Relaxed structures from a DFT study of these cases:
- an O vacancy with added H near the interface of amorphous HfO2 on amorphous Al2O3
- an O vacancy near the interface of amorphous HfO2 on amorphous Al2O3

They can include metastable forms and reference structures, such as a clean host or a free molecule. Learned potentials proposed many of the starting structures, and made any amorphous part.

A periodic cell (Al52HHf40O157, net moment 1 μB), relaxed in r2SCAN:
250
Lattice="11 0 0 0 11 0 0 0 23.3476" pbc="T T T"
Al 7.81 5.73 0.005
Al 3.328 7.166 0.013
O 0.776 4.521 0.148
Hf 0.07 6.559 0.259
Hf 1.216 9.507 0.336
Hf 4.708 2.298 0.443
O 2.441 0.174 0.523
O 9.688 3.084 0.508
O 3.777 5.455 0.515
O 7.139 7.25 0.64
Hf 8.185 1.847 0.813
Hf 4.529 9.992 0.97
Hf 8.079 8.943 1.084
O 1.77 7.613 1.157
O 10.066 8.228 1.155
O 4.444 7.828 1.319
O 8.613 10.984 1.466
O 7.499 4.963 1.597
O 1.002 1.938 1.667
Hf 5.38 5.816 1.839
O 6.33 9.826 1.793
O 5.077 3.754 1.947
O 4.418 1.148 2.01
O 10.199 5.633 2.011
Hf 0.076 3.763 2.148
O 0.885 9.881 2.339
O 7.07 1.761 2.611
O 3.442 9.929 2.646
Hf 2.347 0.718 2.751
O 1.662 4.405 3.013
Hf 2.914 7.987 3.068
Hf 10.67 8.36 3.153
O 8.452 9.039 3.165
Hf 8.451 5.264 3.348
O 3.922 6.268 3.307
Hf 7.387 10.89 3.368
O 9.55 3.473 3.533
O 6.602 6.457 3.483
Hf 5.287 2.608 3.651
O 1.183 7.194 3.675
O 3.474 1.816 4.132
O 9.438 6.971 4.173
O 7.085 3.963 4.333
O 1.249 0.858 4.43
O 8.963 0.551 4.483
O 4.51 4.202 4.586
Hf 2.613 5.131 4.58
Hf 7.469 7.933 4.727
O 6.348 9.742 4.707
Hf 8.38 2.5 5.048
O 3.218 8.503 4.959
O 10.783 9.159 4.989
O 6.445 1.547 5.141
Hf 10.764 0.115 5.484
O 1.888 3.502 5.552
Hf 5.737 5.537 5.581
O 7.765 6.033 5.707
O 5.764 7.571 5.853
O 1.342 6.043 6.009
Hf 4.645 9.276 6.017
O 4.169 0.253 6.071
Hf 2.625 1.626 6.098
O 10.059 5.089 6.113
Hf 10.55 7.182 6.088
O 10.274 2.083 6.177
O 8.572 8.611 6.214
O 3.822 5.837 6.394
O 1.407 0.023 6.823
O 8.091 3.176 6.895
O 4.323 2.819 6.983
Hf 0.627 4.131 7.002
Hf 5.634 1.242 7.191
O 0.941 8.183 7.322
O 9.892 10.619 7.406
O 7.716 0.824 7.5
O 6.27 5.013 7.475
Hf 8.415 5.111 7.465
Hf 2.626 6.907 7.597
Hf 7.915 9.835 7.578
O 5.878 10.103 7.666
O 1.583 2.433 7.827
O 9.582 6.929 7.845
O 3.689 8.684 7.833
Hf 9.415 1.796 8.082
Hf 0.633 9.913 8.343
O 10.053 3.808 8.404
O 1.448 5.39 8.38
O 3.858 0.791 8.646
Hf 4.856 4.074 8.594
O 5.984 2.389 8.898
O 4.014 5.956 9.17
O 10.966 0.822 9.363
O 8.354 9.225 9.371
Hf 4.287 9.918 9.417
O 8.346 5.479 9.51
Hf 2.203 1.645 9.595
O 3.171 3.501 9.652
O 2.092 10.346 9.715
Hf 9.393 7.337 9.852
O 10.975 8.673 9.902
O 8.824 2.189 9.983
O 5.713 8.451 10.084
Hf 2.175 5.216 10.241
O 2.226 7.298 10.165
O 5.879 10.978 10.351
Hf 9.551 4.062 10.498
O 0.743 3.806 10.552
Hf 5.594 1.909 10.845
O 5.595 4.003 10.758
O 10.455 6.05 11.01
Hf 4.313 7.149 10.984
Hf 7.181 9.571 11.053
O 3.713 1.498 11.236
O 3.613 9.107 11.245
Hf 10.163 0.852 11.278
Hf 1.514 8.946 11.344
O 8.302 7.825 11.486
O 1.271 1.467 11.577
O 8.234 0.254 11.772
O 8.212 4.446 12.027
Al 6.47 4.761 12.044
O 10.134 2.708 12.116
O 6.016 6.475 12.096
O 10.956 10.15 12.095
Al 0.836 3.204 12.213
Al 2.722 1.225 12.711
O 6.455 2.062 12.689
Al 10.618 6.296 12.758
O 0.866 7.57 12.911
Al 7.392 7.312 12.966
O 6.788 9.08 13.007
O 0.586 4.828 13.118
O 2.106 10.463 13.233
Al 8.116 1.308 13.319
O 2.218 2.947 13.336
Al 2.474 6.824 13.363
O 8.974 6.332 13.585
O 4.223 0.657 13.652
O 9.808 0.724 13.707
O 6.588 4.531 13.847
Al 8.368 4.518 13.941
Al 0.316 10.667 13.866
O 3.45 8.192 14.127
Al 5.63 1.516 14.181
O 8.626 2.794 14.302
Al 3.552 10.033 14.28
O 7.016 0.45 14.529
Al 1.525 4.105 14.645
O 4.526 5.723 14.67
Al 6.827 9.688 14.671
O 6.699 7.291 14.762
O 0.877 1.21 14.873
Al 10.223 2.108 14.911
H 3.568 5.597 14.911
O 2.119 5.846 15.02
Al 4.867 7.551 15.05
Al 5.588 4.465 15.248
O 10.816 9.644 15.227
O 10.846 3.809 15.34
O 5.167 9.493 15.312
O 5.303 2.7 15.484
O 8.221 9.154 15.621
O 8.412 5.17 15.805
O 3.107 10.852 15.8
Al 8.2 7.269 15.865
Al 2.197 1.368 16.029
O 2.425 3.219 15.964
O 9.985 7.055 16.184
O 9.693 1.209 16.344
Al 10.256 5.177 16.42
Al 9.325 10.405 16.352
Al 0.046 8.444 16.505
O 4.262 7.301 16.704
Al 2.33 6.295 16.831
O 5.916 4.856 16.96
Al 4.337 10.291 17.03
O 1.619 7.93 17.159
Al 5.571 2.321 17.267
O 0.767 5.503 17.304
O 7.297 2.835 17.437
Al 7.696 4.667 17.394
O 5.379 0.642 17.515
O 7.367 7.137 17.478
Al 8.582 1.652 17.599
O 10.338 9.671 17.644
O 8.032 10.989 17.604
O 2.524 1.565 17.736
Al 2.559 3.397 17.766
Al 5.615 7.577 17.812
O 9.616 4.399 17.945
O 3.225 5.158 17.898
O 5.499 9.282 18.013
O 2.945 10.081 18.204
O 4.438 3.14 18.441
Al 4.93 4.949 18.494
Al 6.794 10.319 18.64
Al 2.114 8.666 18.697
O 1.183 3.546 18.925
Al 0.195 5.056 19.005
O 7.666 5.145 19.124
O 9.202 2.061 19.17
O 5.33 6.563 19.186
Al 10.695 10.376 19.236
Al 2.69 0.522 19.251
Al 8.024 7.018 19.271
O 0.857 0.647 19.523
O 9.745 6.93 19.497
O 7.618 8.909 19.464
Al 8.857 3.852 19.625
O 0.698 9.008 19.699
O 1.145 6.278 19.93
O 3.086 7.931 19.935
O 6.72 0.452 20.099
Al 0.99 2.317 20.187
O 2.745 2 20.294
O 5.375 4.435 20.292
Al 3.982 3.208 20.408
O 9.463 10.777 20.404
Al 8.29 1.279 20.543
O 10.316 4.255 20.548
Al 0.024 7.568 20.466
O 3.8 10.662 20.528
Al 2.715 6.323 20.773
O 7.864 3.046 20.874
Al 5.759 6.108 20.992
O 7.28 7.03 20.992
O 2.993 4.543 21.11
Al 4 8.906 21.136
Al 7.262 8.772 21.181
Al 5.301 0.326 21.262
O 5.083 2.251 21.428
O 5.675 9.401 21.548
Al 6.407 3.501 21.652
O 4.346 6.977 21.713
O 0.489 2.421 21.905
O 0.085 8.096 22.176
Al 9.559 10.633 22.152
O 8.496 1.02 22.318
Al 10.403 3.885 22.358
O 6.435 5.117 22.41
O 1.956 6.36 22.414
O 8.398 9.318 22.435
O 9.467 5.55 22.721
O 3.136 8.977 22.77
Al 2.523 4.576 22.894
O 0.102 10.964 22.885
O 5.191 0.407 23.041
O 2.844 2.811 23.22
Al 1.367 1.56 23.275
O 6.639 2.737 23.302

A periodic cell (Al52HHf40O157, net moment 1 μB), relaxed in r2SCAN:
250
Lattice="11 0 0 0 11 0 0 0 23.3476" pbc="T T T"
Al 3.313 7.17 0.015
O 0.761 4.528 0.138
Hf 0.06 6.57 0.237
Hf 1.206 9.51 0.34
Hf 4.694 2.312 0.446
O 2.432 0.178 0.534
O 9.677 3.097 0.503
O 3.763 5.457 0.513
O 7.14 7.272 0.632
Hf 8.186 1.847 0.805
Hf 4.524 9.992 0.975
O 10.077 8.249 1.136
Hf 8.088 8.961 1.078
O 1.761 7.613 1.159
O 4.438 7.83 1.317
O 8.613 10.99 1.473
O 7.496 4.977 1.588
O 0.981 1.935 1.664
Hf 5.375 5.818 1.828
O 6.329 9.834 1.786
O 5.077 3.759 1.942
O 4.414 1.158 2.014
O 10.203 5.653 2.006
Hf 0.071 3.771 2.133
O 0.886 9.876 2.346
O 7.075 1.764 2.608
Hf 2.341 0.719 2.748
O 3.445 9.93 2.659
O 1.669 4.391 2.992
Hf 2.913 7.985 3.072
Hf 10.673 8.335 3.142
O 8.451 9.031 3.157
Hf 8.447 5.264 3.339
O 3.92 6.263 3.297
Hf 7.385 10.891 3.365
O 9.549 3.479 3.523
O 6.598 6.451 3.482
Hf 5.287 2.6 3.643
O 1.189 7.177 3.673
O 3.47 1.816 4.13
O 9.437 6.963 4.17
O 7.083 3.96 4.328
O 1.249 0.854 4.428
O 8.966 0.543 4.473
O 4.512 4.194 4.572
Hf 2.613 5.115 4.559
Hf 7.469 7.927 4.721
O 6.345 9.731 4.699
Hf 8.384 2.495 5.034
O 3.217 8.474 4.974
O 10.786 9.143 4.976
O 6.448 1.536 5.126
Hf 10.764 0.099 5.473
O 1.884 3.496 5.545
Hf 5.75 5.52 5.569
O 7.773 6.024 5.704
O 5.766 7.557 5.849
O 1.348 6.031 5.996
Hf 4.652 9.268 6.011
O 4.173 0.244 6.058
Hf 2.626 1.619 6.089
O 10.068 5.088 6.121
Hf 10.547 7.178 6.088
O 10.272 2.071 6.16
O 8.576 8.601 6.208
O 3.831 5.811 6.368
O 1.415 0.013 6.813
O 8.093 3.172 6.882
O 4.33 2.816 6.978
Hf 0.639 4.135 7.007
Hf 5.636 1.235 7.181
O 0.948 8.169 7.313
O 9.901 10.601 7.391
O 7.72 0.81 7.482
O 6.272 5.017 7.478
Hf 8.421 5.104 7.468
Hf 2.645 6.885 7.544
Hf 7.926 9.821 7.578
O 5.883 10.086 7.657
O 1.59 2.43 7.815
O 9.582 6.928 7.847
O 3.69 8.665 7.835
Hf 9.418 1.788 8.059
Hf 0.651 9.901 8.334
O 10.059 3.794 8.396
O 1.448 5.413 8.386
O 3.868 0.771 8.625
Hf 4.858 4.072 8.596
O 5.991 2.386 8.881
O 3.97 5.979 9.153
O 10.976 0.809 9.329
O 8.39 9.223 9.369
Hf 4.318 9.904 9.404
O 8.367 5.464 9.516
Hf 2.233 1.647 9.578
O 3.17 3.504 9.634
O 2.113 10.324 9.717
Hf 9.434 7.327 9.86
O 0.013 8.666 9.905
O 8.812 2.172 9.958
O 5.746 8.433 10.069
Hf 2.151 5.204 10.262
O 5.913 10.968 10.328
O 2.195 7.244 10.389
O 0.733 3.763 10.549
Hf 9.547 4.03 10.497
O 5.614 4.002 10.74
Hf 5.656 1.901 10.836
O 10.489 6.011 10.995
Hf 4.343 7.128 10.981
Hf 7.206 9.556 11.043
Hf 10.185 0.81 11.228
O 3.767 1.515 11.21
O 3.655 9.085 11.228
Hf 1.563 8.966 11.358
O 1.314 1.449 11.533
O 8.35 7.827 11.489
O 8.268 0.236 11.77
O 8.219 4.402 12.034
Al 6.481 4.752 12.043
O 10.133 2.615 12.116
O 6.073 6.476 12.068
O 10.993 10.177 12.089
Al 0.83 3.147 12.211
Al 2.777 1.219 12.676
O 6.497 2.054 12.683
Al 10.602 6.208 12.751
O 0.657 7.642 12.927
Al 7.428 7.308 12.965
O 6.817 9.086 12.995
O 0.545 4.746 13.102
O 2.16 10.489 13.183
Al 8.152 1.283 13.322
O 2.192 2.881 13.361
O 4.274 0.654 13.628
O 8.97 6.285 13.574
Al 3.046 6.471 13.601
H 0.442 8.222 13.737
O 9.79 0.636 13.816
O 6.553 4.524 13.851
Al 0.366 10.673 13.862
Al 8.335 4.497 13.966
O 3.537 8.211 14.1
Al 5.655 1.544 14.182
O 8.636 2.776 14.3
Al 3.585 10.035 14.262
O 7.03 0.457 14.547
O 4.483 5.875 14.582
Al 1.501 4.098 14.656
Al 6.852 9.685 14.657
O 6.766 7.36 14.772
O 0.204 9.264 14.894
O 0.839 1.14 14.961
Al 10.206 2.077 14.953
O 2.018 5.82 15.022
Al 4.917 7.584 15.097
Al 5.436 4.564 15.19
O 10.829 3.776 15.368
O 5.215 9.518 15.352
O 5.26 2.745 15.46
O 8.28 9.21 15.628
O 8.401 5.177 15.814
O 3.137 10.868 15.777
Al 8.216 7.282 15.896
Al 2.208 1.362 16.038
O 2.405 3.203 15.97
O 9.979 7.058 16.204
O 9.605 1.238 16.394
Al 10.241 5.163 16.431
Al 0.096 8.434 16.408
Al 9.121 10.496 16.496
O 4.29 7.347 16.733
Al 2.304 6.254 16.773
O 5.863 4.903 16.92
Al 4.343 10.303 17.022
O 1.623 7.893 17.148
Al 5.519 2.356 17.238
O 0.746 5.476 17.317
Al 7.638 4.694 17.378
O 5.361 0.675 17.527
O 7.238 2.878 17.454
O 7.356 7.184 17.491
O 10.405 9.769 17.468
O 7.979 0.059 17.733
O 2.536 1.567 17.742
Al 8.536 1.741 17.654
Al 2.543 3.404 17.765
Al 5.608 7.619 17.848
O 3.2 5.172 17.894
O 9.587 4.396 17.957
O 5.471 9.319 18.065
O 2.933 10.08 18.184
O 4.415 3.168 18.441
Al 4.902 4.982 18.477
Al 2.116 8.648 18.661
Al 6.726 10.356 18.724
O 1.176 3.534 18.939
Al 0.193 5.04 19.008
O 7.63 5.173 19.111
Al 2.695 0.516 19.242
O 9.191 2.105 19.205
O 5.315 6.583 19.202
Al 10.697 10.394 19.161
Al 7.991 7.036 19.285
O 0.859 0.645 19.509
O 9.701 6.97 19.509
O 7.574 8.929 19.494
Al 8.831 3.902 19.638
O 0.656 9.001 19.606
O 1.117 6.283 19.931
O 3.05 7.946 19.95
O 6.699 0.487 20.156
Al 0.996 2.301 20.192
O 2.747 1.991 20.301
O 5.361 4.447 20.293
Al 3.969 3.221 20.401
Al 0.005 7.588 20.441
O 9.467 10.783 20.352
O 3.798 10.661 20.523
Al 8.285 1.307 20.561
O 10.297 4.29 20.553
Al 2.686 6.331 20.77
O 7.852 3.08 20.896
Al 5.732 6.113 21
O 7.258 7.03 21.013
O 2.972 4.551 21.106
Al 3.984 8.908 21.145
Al 7.239 8.77 21.213
Al 5.272 0.345 21.289
O 5.056 2.272 21.447
O 5.655 9.407 21.581
Al 6.384 3.515 21.663
O 4.324 6.987 21.716
O 0.476 2.427 21.898
Al 9.583 10.625 22.1
O 0.09 8.121 22.151
O 8.533 1.02 22.311
Al 10.39 3.894 22.349
O 6.4 5.127 22.432
O 1.94 6.366 22.415
O 8.406 9.331 22.425
O 9.453 5.566 22.718
O 3.121 8.985 22.778
Al 2.509 4.579 22.89
O 0.112 10.969 22.861
O 5.172 0.419 23.056
O 2.825 2.815 23.224
Al 1.352 1.56 23.272
O 6.634 2.729 23.302
Al 7.796 5.748 23.343

A periodic cell (Al52HHf40O157, net moment 1 μB), relaxed in r2SCAN:
250
Lattice="11 0 0 0 11 0 0 0 23.3476" pbc="T T T"
Al 3.324 7.166 0.01
O 0.769 4.52 0.141
Hf 0.067 6.557 0.25
Hf 1.209 9.503 0.332
Hf 4.702 2.299 0.434
O 2.435 0.17 0.526
O 9.683 3.084 0.502
O 3.77 5.453 0.515
O 7.138 7.259 0.634
Hf 8.181 1.847 0.812
Hf 4.526 9.992 0.966
Hf 8.083 8.947 1.087
O 1.768 7.611 1.156
O 10.067 8.226 1.155
O 4.441 7.826 1.317
O 8.611 10.984 1.468
O 7.498 4.968 1.592
O 0.992 1.93 1.667
Hf 5.377 5.81 1.828
O 6.327 9.828 1.791
O 5.074 3.75 1.943
O 4.413 1.149 2.005
O 10.198 5.635 2.012
Hf 0.071 3.759 2.136
O 0.884 9.872 2.343
O 7.07 1.757 2.615
O 3.444 9.924 2.647
Hf 2.338 0.706 2.748
O 1.664 4.391 2.997
Hf 2.918 7.98 3.062
Hf 10.676 8.339 3.151
O 8.448 9.032 3.167
Hf 8.449 5.258 3.342
O 3.924 6.259 3.304
Hf 7.379 10.883 3.37
O 9.546 3.467 3.527
O 6.599 6.448 3.484
Hf 5.279 2.595 3.641
O 1.19 7.176 3.666
O 3.47 1.795 4.131
O 9.435 6.961 4.175
O 7.08 3.955 4.33
O 1.242 0.84 4.434
O 8.958 0.539 4.485
O 4.503 4.186 4.576
Hf 2.605 5.119 4.565
Hf 7.465 7.925 4.727
O 6.341 9.73 4.71
Hf 8.377 2.49 5.038
O 3.213 8.487 4.961
O 10.78 9.138 4.99
O 6.439 1.532 5.133
Hf 10.757 0.092 5.488
O 1.882 3.486 5.542
Hf 5.735 5.523 5.561
O 7.762 6.023 5.708
O 5.76 7.556 5.852
O 1.326 6.027 5.994
Hf 4.641 9.255 6.019
O 4.159 0.232 6.074
Hf 2.611 1.605 6.089
O 10.044 5.076 6.117
Hf 10.532 7.169 6.095
O 10.269 2.071 6.176
O 8.565 8.599 6.221
O 3.814 5.822 6.367
O 1.395 0.001 6.827
O 8.08 3.156 6.89
O 4.316 2.802 6.969
Hf 0.613 4.106 6.987
Hf 5.629 1.224 7.175
O 0.925 8.162 7.33
O 9.882 10.602 7.411
O 7.705 0.8 7.5
O 6.26 5.003 7.465
Hf 8.403 5.089 7.466
Hf 2.613 6.88 7.57
Hf 7.912 9.813 7.596
O 5.87 10.078 7.679
O 1.578 2.414 7.819
O 3.683 8.657 7.84
O 9.563 6.916 7.854
Hf 9.403 1.777 8.08
O 10.048 3.785 8.398
O 1.419 5.378 8.367
Hf 0.626 9.891 8.358
O 3.868 0.781 8.649
Hf 4.839 4.058 8.566
O 5.978 2.377 8.879
O 3.964 5.93 9.118
O 10.951 0.802 9.366
O 8.358 9.212 9.395
Hf 4.27 9.915 9.407
O 8.351 5.448 9.515
Hf 2.178 1.622 9.594
O 3.171 3.479 9.643
O 2.09 10.348 9.697
Hf 9.395 7.304 9.86
O 10.971 8.655 9.931
O 8.806 2.177 9.976
O 5.711 8.41 10.137
Hf 2.142 5.17 10.225
O 2.213 7.269 10.194
O 5.87 10.948 10.368
O 0.741 3.732 10.532
Hf 9.563 4.031 10.495
O 5.611 4.008 10.732
Hf 5.572 1.887 10.805
Hf 4.215 7.149 10.905
O 10.492 6.028 11.001
Hf 7.173 9.544 11.068
O 3.697 1.485 11.214
O 3.576 9.098 11.226
Hf 10.153 0.816 11.284
Hf 1.496 8.908 11.403
O 8.229 7.736 11.46
O 1.262 1.429 11.579
O 8.216 0.259 11.78
O 10.127 2.672 12.103
O 8.255 4.446 12.051
Al 6.521 4.582 12.079
O 10.94 10.119 12.127
Al 0.839 3.157 12.216
O 5.951 6.379 12.286
O 6.449 2.16 12.646
Al 2.729 1.215 12.704
Al 10.713 6.268 12.757
O 0.989 7.508 12.899
Al 7.489 7.313 13.037
O 6.85 9.071 13.034
O 0.616 4.771 13.08
H 5.343 6.177 13.133
O 2.104 10.488 13.239
Al 8.13 1.347 13.308
O 2.233 2.913 13.334
Al 2.697 6.721 13.482
O 4.254 0.662 13.614
O 9.053 6.333 13.577
O 9.809 0.731 13.712
O 6.611 4.521 13.887
Al 0.322 10.686 13.884
Al 8.399 4.545 13.996
O 3.476 8.265 14.126
Al 5.616 1.595 14.152
O 8.643 2.812 14.301
Al 3.562 10.068 14.276
O 4.55 5.93 14.38
O 6.998 0.515 14.491
Al 1.552 4.129 14.64
Al 6.848 9.752 14.676
O 6.77 7.307 14.784
O 0.867 1.22 14.895
Al 10.23 2.128 14.922
O 2.072 5.853 15.019
Al 4.881 7.604 15.057
Al 5.429 4.614 15.167
O 10.83 9.658 15.236
O 10.852 3.833 15.329
O 5.202 9.525 15.327
O 5.225 2.798 15.417
O 8.235 9.209 15.63
O 8.442 5.196 15.809
O 3.12 10.889 15.787
Al 8.218 7.335 15.915
Al 2.198 1.391 16.034
O 2.419 3.23 15.969
O 9.989 7.089 16.214
O 9.679 1.232 16.347
Al 10.27 5.195 16.428
Al 9.352 10.431 16.365
Al 0.073 8.46 16.508
O 4.302 7.307 16.696
Al 2.337 6.285 16.774
O 5.873 4.905 16.898
Al 4.356 10.336 17.018
O 1.645 7.935 17.146
Al 5.536 2.39 17.188
Al 7.661 4.677 17.346
O 0.773 5.515 17.314
O 5.365 0.713 17.431
O 7.273 2.865 17.374
O 7.366 7.182 17.498
Al 8.541 1.67 17.581
O 10.36 9.691 17.649
O 8.035 10.995 17.614
O 2.517 1.583 17.742
Al 2.556 3.42 17.765
Al 5.617 7.62 17.825
O 9.629 4.41 17.949
O 3.221 5.185 17.893
O 5.51 9.331 18.029
O 2.958 10.094 18.191
O 4.436 3.174 18.423
Al 4.924 4.985 18.47
Al 2.131 8.671 18.683
Al 6.838 10.305 18.674
O 1.193 3.559 18.939
Al 0.197 5.06 19.002
O 9.159 2.08 19.15
O 7.646 5.148 19.081
Al 2.698 0.531 19.244
O 5.335 6.588 19.188
Al 10.709 10.388 19.243
Al 8.02 7.012 19.277
O 0.867 0.658 19.534
O 9.736 6.938 19.513
O 7.632 8.904 19.494
Al 8.851 3.87 19.603
O 0.711 9.013 19.693
O 1.138 6.282 19.938
O 3.089 7.935 19.932
O 6.72 0.46 20.1
Al 1.011 2.325 20.192
O 2.763 2.006 20.293
O 5.382 4.449 20.282
Al 3.996 3.221 20.389
O 9.469 10.799 20.4
Al 8.286 1.3 20.541
O 10.307 4.259 20.544
Al 0.026 7.578 20.462
O 3.802 10.664 20.526
Al 2.71 6.326 20.767
O 7.874 3.072 20.884
Al 5.746 6.111 20.994
O 7.279 7.014 21.003
O 2.999 4.547 21.108
Al 3.998 8.91 21.136
Al 7.261 8.756 21.205
Al 5.3 0.332 21.258
O 5.088 2.261 21.423
O 5.675 9.399 21.554
Al 6.407 3.509 21.654
O 4.34 6.982 21.716
O 0.489 2.423 21.903
Al 9.556 10.643 22.146
O 0.091 8.104 22.176
O 8.486 1.024 22.316
Al 10.393 3.885 22.346
O 6.413 5.121 22.425
O 1.952 6.359 22.413
O 8.406 9.32 22.438
O 9.461 5.554 22.719
O 3.131 8.979 22.77
Al 2.519 4.574 22.887
O 0.097 10.969 22.887
O 5.183 0.41 23.036
O 2.835 2.81 23.22
Al 1.359 1.557 23.274
O 6.636 2.738 23.304
Al 7.803 5.737 23.344
